Computed values

r²SCAN+rVV10 run on Zr3S (1 3 0) (Cmcm, orthorhombic) finished: electron work function = 3.75 eV
DFT-r2SCAN run on Zr2LiN3 (Immm, orthorhombic) finished: modulus of rigidity = 123 GPa, modulus of elasticity = 303 GPa
DFT-r2SCAN run on ZnNi2Fe5Sb16 (1 0 -1) (P2/m, monoclinic) finished: surface energy = 0.78 J/m2
DFT-r2SCAN run on Pt3MoSi4 (Pnma, orthorhombic), Sc in dilute solid solution finished: Sc solution energy E_sol = -0.92 eV, scandium solution energy E_sol at saturation = 1.74 eV, misfit volume of Sc = 6.6 Å^3
DFT-r2SCAN run on WYN3 (C2/c, monoclinic) finished: ρ_calc = 6.90 g/cc, formation energy with respect to competing phases = 14 meV/atom, crystal binding energy relative to isolated atoms = 6.50 eV atom⁻¹
DFT-HSE06 run on strontium dialuminate (C2/c, monoclinic) finished: calculated minimum vertical gap between the valence and conduction bands = 5.54 eV, calculated SOC-corrected band gap = 5.54 eV, ρ_calc = 3.25 g/cc, formation energy with respect to competing phases = 1 meV/atom; vs measured: SrAl4O7 (C2/c): optical gap 5.11 eV (powder, doped with 15% Dy3+, combustion synthesis, UV absorption); SrAl4O7 (β, orthorhombic, Cmme): density 4.84 g/cm³ (single crystal, X-ray density, phase prepared at high pressure)
DFT-r2SCAN run on RbZnP (P63/mmc), (11-21) surface finished: surface energy = 0.47 J/m2
r²SCAN+rVV10 run on AlGaTeO6 (1 1 0) (P42nm, tetragonal), against: GaAs finished: depth of the valence band maximum below the vacuum level in semilocal DFT = 8.39 eV, semilocal electron affinity χ = E_vac − EC = 5.77 eV
DFT-r2SCAN run on Pt10RbGe4 (P4/mmm, tetragonal), spin-unpolarized finished: ρ_calc = 11.14 g/cc, crystal binding energy relative to isolated atoms = 5.04 eV atom⁻¹, D(EF) = 0.713 per eV per atom
a search for surface states (r²SCAN+U) run on Fe2Cs4O5 (C2/c, monoclinic), face: (1 1 -1) finished: calculated extent of occupied surface states into the band gap = 0.19 eV
RPBE run on Ni3MnSc2 (10-10) (P63/mmc, hexagonal) finished: hydrogen adsorption energy calculated with the RPBE functional = -0.78 eV, sulfur adsorption energy calculated with the RPBE functional = -2.97 eV, RPBE adsorption energy difference E_ads(H) − E_ads(S) = 2.19 eV
DFT-r2SCAN run on Sn2MgO5 (1 1 0) (Cmcm, orthorhombic) finished: VBM depth below vacuum = 7.03 eV
r²SCAN, against HSE06's band edges run on anatase TiO2 (I41/amd), interstitial Cl finished: donor ionization energy = 1.42 eV, acceptor level above the VBM = 2.21 eV, depth of the deepest CTL from the closest band edge = 1.70 eV
DFT-r2SCAN run on Zr6O2N (Pnnm), (120) surface finished: surface energy = 1.82 J/m2
the study of a defect (r²SCAN+rVV10, against HSE06's band edges) run on HfMo2O8 (P-31c), As on Mo's site finished: defect formation enthalpy at mid-gap EF under the growth conditions most favourable to the defect = 1.29 eV
DFT-HSE06 run on CrNa2F4 (P21/c, monoclinic) finished: calculated band-gap energy = 3.56 eV